{"compound": "bare Pnma-NiSi(010) (shortest cell edge along b)", "system": "O atom (bonded to C; O-C 1.14 Å; one of 3 alike) of intact adsorbed dicobalt hexacarbonyl tert-butylacetylene, areal coverage of 0.44 per square nanometer", "method": "PBEsol ΔSCF on r2SCAN+rVV10 geometries", "remark": "its lab check passed, but had no case like this; the thin slab distorts; the surface is metastable, as it has a lower form; partly dissociated, with a bond stretched by over 18%; a bond of the surface opens; a charge-transfer final state, so the main line may lie higher", "core-level O 1s binding energy (from the Fermi level, calibrated to one measured line) [eV]": 532.79}
{"compound": "pristine β-Ga2O3(010)", "system": "surface O atom (bonded to H and 2 Ga; 0.1 Å below the adsorbate-free surface's top heavy atom) beside reacted HCOOH (split into CHO2 (on Ga) and H (on O)), areal coverage of 0.73 per square nanometer", "method": "HSE06 ΔSCF on r2SCAN+rVV10 geometries", "remark": "its lab check passed, but had no case like this; the surface is metastable, as it has a lower form; other products may be lower", "core-level O 1s binding energy (from the vacuum level of the adsorbate-free surface, calibrated to one measured line) [eV]": 538.61, "core-level O 1s binding-energy shift (relative to the substrate's own line) [eV]": 2.32}
{"compound": "hydroxylated monoclinic HfO2(-111), with 2.3 terminal OH, 2.3 bridging OH and 2.3 H2O per nm²", "system": "O atom (bonded to C; accepting an H bond from O; one of 5 alike) of intact adsorbed Mo(CO)6, coverage 0.76 per nm²", "method": "HSE06 ΔSCF on r2SCAN+rVV10 geometries", "remark": "its lab check passed, but had no case like this", "core-level O 1s binding energy (from the vacuum level of the adsorbate-free surface, calibrated to one measured line) [eV]": 539.35, "core-level O 1s binding-energy shift (relative to the substrate's own line) [eV]": 4.62}
{"compound": "hydroxylated bixbyite Y2O3(111) surface with 3.1 bridging OH groups per nm²", "system": "surface O atom (bonded to Y, and to Ti of the adsorbate; 0.7 Å above the adsorbate-free surface's top heavy atom) beside the adsorbed product of the step O-H* + Ti(NMe2)4 → O-Ti(NMe2)3* + HNMe2, areal coverage of 0.52 per square nanometer", "method": "PBEsol ΔSCF on r2SCAN+rVV10 geometries", "remark": "its lab check passed, but had no case like this; the product may have lower forms", "core-level O 1s binding energy (from the vacuum level of the adsorbate-free surface, calibrated to one measured line) [eV]": 534.22, "core-level O 1s binding-energy shift (relative to the substrate's own line) [eV]": 1.07}